PBE+D3 predicts that Sr3PCl3 in Pm-3m has a hole mass (harmonic mean over directions) of 0.405 m_e.